Calculated properties

At the r2SCAN+U level, Na2CaMoF8 (space group Pmmm) shows a hole mass (along a) of 4.0 m_e, a hole mass (along c) of 9.9 m_e and a hole mass (along b) of 12 m_e.
According to DFT (r2SCAN), CaTeF$_{6}$ (space group C2/m, #12) has a hole mass (along b) of 1.9 m_e, a hole mass (at 2° from c) of 2.1 m_e and a hole mass (at 2° from the normal to the bc plane) of 2.3 m_e.
At the r2SCAN+rVV10 level, Cs2CaZnAs2 (space group Ibam) shows a hole mass (along a) of 0.64 m_e, a hole mass (along c) of 2.3 m_e and a hole mass (along b) of 20 m_e.
According to r2SCAN+rVV10, KAsBr3 (space group C2/m) has a hole mass (along b) of 2.1 m_e, a hole mass (along a) of 2.5 m_e and a hole mass (normal to the ab plane) of 16 m_e.
According to r2SCAN+U, CoSr$_{2}$RbO$_{4}$ (space group Cmcm, #63) has a hole mass (along a) of 2.0 m_e and a hole mass (along c) of 38 m_e.
At the r2SCAN+rVV10 level, SnIn$_{2}$Se$_{3}$ (space group P2$_{1}$/m, #11) shows a hole mass (at 27° from the normal to the bc plane) of 0.29 m_e, a hole mass (along b) of 0.74 m_e and a hole mass (along [10−1]) of 0.90 m_e.
At the DFT (r2SCAN) level, monazite-type praseodymium orthovanadate shows a hole mass (at 6° from the normal to the bc plane) of 3.5 m_e, a hole mass (along b) of 3.8 m_e and a hole mass (at 6° from c) of 11 m_e.
According to r2SCAN+U, Fe$_{2}$CaF$_{10}$ (space group Pc, #7) has a hole mass (along c) of 1.0 m_e.